When Ba2Ac2Te5 [Cmce] is calculated with r²SCAN+rVV10, the mean atomic volume is 38.4 Å3/atom.

We ran r²SCAN+U+rVV10 shifted to the HSE06 gap on NaBiVCl6 [P-31c] and found that its real part of the refractive index at 589 nm with the electric field perpendicular to c is 2.00 and its real part of the refractive index for E ∥ c at 589 nm is 1.93.

We ran DFT (r2SCAN) on intermetallic Sc₃Ni₈Al [R3m, #160] and found that its real relative permittivity (n² − k²) at 633 nm is -8.3 and its imaginary part of the dielectric function at 633 nm is 18.

We ran r²SCAN+U on Ba5Mn3O12F [P63/m] and found that its 300 K effective density of valence-band states NV is 3.4e+20 per cm³, its spacing between the uppermost valence band and the next one of like spin is 0.00 eV and its energy separation between the spin-up and spin-down valence-band maxima is 0.03 eV.

When Fe₂B₃ (iron boride) [P6₃/mmc, #194] is calculated with DFT (r2SCAN), the real relative permittivity (n² − k²) at 633 nm is 16 and the imaginary part of the dielectric function at 633 nm is 23.

We ran DFT (r2SCAN) on PdCuSb2 [P-3m1] and found that its Pd 4d electron count per atom (filled states) is 9.3, its mean energy of the filled palladium 4d states measured from the Fermi level is -3.75 eV, its Cu 3d electron count per atom (filled states) is 9.7, its mean energy of the filled copper 3d states measured from the Fermi level is -3.27 eV, its Sb 5s electron count per atom (filled states) is 1.8 and its mean energy of the filled antimony 5s states measured from the Fermi level is -9.41 eV.

When Y₃Mg₃RhCuAu [P6̄, #174] is calculated with DFT (r2SCAN), the bulk modulus B is 73 GPa.

We ran DFT (r2SCAN) on intermetallic TaNiPd₆ [I4/mmm, #139] and found that its total DOS at the Fermi energy calculated with SOC is 0.35 per eV per atom.

When intermetallic Sc₂AgAl₃ [P6̄m2, #187] is calculated with DFT (r2SCAN), the ε2 at 3 eV excluding the intraband (Drude) term is 13 and the ε2 at 5 eV excluding the intraband (Drude) term is 9.4.

When Li₂CaUSe₄ (lithium calcium uranium selenide) [P2/m, #10] is calculated with DFT (r2SCAN), the spacing between the uppermost valence band and the next one of like spin is 0.37 eV.

We ran r²SCAN+rVV10 shifted to the HSE06 gap on C₁₂H₁₇NS [P2₁, #4] and found that its E_onset (direct absorption, α = 1/μm) is 4.48 eV, its theoretical absorption edge offset above Eg is 0.03 eV, its E_onset (direct absorption, α = 10/μm) is 4.50 eV, its direct contribution to the absorption coefficient at 589 nm is 0.00 per μm and its maximum theoretical PV efficiency for a 0.5-micrometer-thick absorber (direct absorption only) is 0.0 %.

We ran DFT (r2SCAN) on intermetallic V₃MoFe₂ [P4/mmm, #123] and found that its ε2 at 3 eV excluding the intraband (Drude) term is 22 and its ε2 at 5 eV excluding the intraband (Drude) term is 11.

When UPb3 [Pm-3m] is calculated with DFT (r2SCAN), the Pb 6p electron count per atom (filled states) is 2.3 and the mean energy of the filled lead 6p states measured from the Fermi level is -2.71 eV.

When C₃₀H₂₄Cl₆N₄O₈Zn₂ [P1̄, #2] is calculated with r²SCAN+rVV10, the band gap pressure coefficient is 28.6 meV/GPa, the theoretical ∂Eg/∂(ln V) is -0.35 eV, the theoretical rate of change of the minimum vertical gap with the natural logarithm of volume is -0.36 eV and the bulk modulus is 12.2 GPa.

We ran DFT (r2SCAN) on Fe₉ZnSi₂ (iron zinc silicide) [I4/mmm, #139] and found that its net magnetization is 1.79 Bohr magnetons per atom.

When intermetallic Ca₂Ga [Pnma, #62] is calculated with DFT (r2SCAN), the real relative permittivity (n² − k²) at 633 nm is -3.6 and the imaginary part of the dielectric function at 633 nm is 16.

We ran DFT (r2SCAN) on SrBeF₄ (strontium beryllium fluoride) [P2₁/c, #14] and found that its ΔE(VB1–VB2) is 0.00 eV.

When intermetallic La₈Rh₃Pt₂ [C2/m, #12] is calculated with DFT (r2SCAN), the average Bader charge of La is 1.19 e, the average Bader charge of Rh is -1.82 e and the average Bader charge of Pt is -2.05 e.

We ran r²SCAN+U+rVV10 on Cs₂CuCdBr₆ (cesium copper cadmium bromide) [I4/mmm, #139] and found that its closest Cu–Br contact distance is 2.45 angstrom, its closest Cd–Br contact distance is 2.58 angstrom and its closest Cs–Br contact distance is 3.76 angstrom.

When Ag₄Sb₃S₈ [R3̄m, #166] is calculated with DFT (r2SCAN), the Ag 4d electron count per atom (filled states) is 9.8, the mean energy of the filled silver 4d states measured from the Fermi level is -3.84 eV, the Sb 5s electron count per atom (filled states) is 1.8, the mean energy of the filled antimony 5s states measured from the Fermi level is -8.91 eV, the Sb 5p electron count per atom (filled states) is 2.3 and the S 3p electron count per atom (filled states) is 4.7.

When C₈H₁₂CdN₁₀O₂ [Cc, #9] is calculated with r²SCAN+rVV10, the density of states effective mass for electrons is 7.6 m₀, the NC (300 K) is 5.3e+20 per cm³, the energy separation to the next conduction band is 0.00 eV, the effective mass (holes) is 15 m₀, the hole density-of-states effective mass is 11 m₀ and the 300 K effective density of valence-band states NV is 9.2e+20 per cm³.

When AcScNpO₆ (actinium scandium neptunium oxide) [P3̄1c, #163] is calculated with r²SCAN+U, the energy above hull (E_hull) is 0.0 meV/atom and the density is 7.11 g/cm³.

We ran r²SCAN+U+rVV10 on CuFe₂Cl₈ (copper iron chloride) [C2/m, #12] and found that its Cu 3d electron count per atom (filled states) is 9.3, its DOS-weighted average of E − E_VBM over occupied Cu 3d states is -3.49 eV, its Fe 3d electron count per atom (filled states) is 5.8, its DOS-weighted average of E − E_VBM over occupied Fe 3d states is -5.39 eV, its Cl 3p electron count per atom (filled states) is 5.5 and its DOS-weighted average of E − E_VBM over occupied Cl 3p states is -1.78 eV.

We ran r²SCAN+rVV10 on C₁₂H₁₃ClN₂O [Pmn2₁, #31] and found that its average Bader charge of C is 0.26 e, its average Bader charge of H is 0.12 e, its average Bader charge of O is -1.24 e, its average Bader charge of N is -1.33 e and its average Bader charge of Cl is -0.78 e.